Simulation summary

When a slab model of the (100) surface of Fe<sub>2</sub>Pt<sub>2</sub>Ni<sub>5</sub> (approximately 12 Å thick, indexed in the ordered unit cell, with Mn on the outermost Ni sites) is calculated with GGA-PBEsol, the magnetization M is 1.6 Bohr magnetons per atom. When Rh<sub>2</sub>NiSn(110) in No. 225 (film thickness 4.3 Å) is calculated with PBEsol+SOC, the magnetization M is 0.4 Bohr magnetons per atom. We ran HSE on a substitutional Sb impurity at the Hg site (site 3 of 3) in BeHg<sub>3</sub>S<sub>4</sub> in No. 1 (sublattice concentration 1/12) (remark: doubtful: it includes the strain energy of another functional's geometry) and found that its energy of substitution is 1.7 eV. When Ag5Se in P-62m is calculated with r²SCAN, the mean density of states in a window of roughly ±0.4 eV centred on E<sub>F</sub> is 0.206 states/eV per atom. We ran r²SCAN on Ba<sub>3</sub>CaTe<sub>3</sub>Se in No. 38 and found that its directionally averaged hole effective mass (harmonic mean) is 0.427 m0 and its mixing energy relative to Ba<sub>3</sub>CaSe<sub>4</sub> and Ba<sub>3</sub>CaTe<sub>4</sub> in the Cmmm structure is 23.36 meV/atom. When a substitutional Sr impurity at the La site in Ca<sub>2</sub>LaAl<sub>9</sub> in No. 166 (sublattice concentration 1/4) is calculated with r²SCAN, the energy of substitution is 0.9 eV. We ran r²SCAN on Cd3Zn2Se2Te3 in R3m and found that its theoretical E<sub>g</sub> (direct) is 0.814 eV. When CsRb<sub>4</sub>Br<sub>5</sub> in No. 71 is calculated with r2SCAN+D4+SOC, the directionally averaged hole effective mass (harmonic mean) is 1.527 m0.